{"formula": "Gd2Co2Al", "sg": "#71", "case": "(001)-oriented surface", "xc": "r2SCAN", "surface energy [J/m2]": 1.05}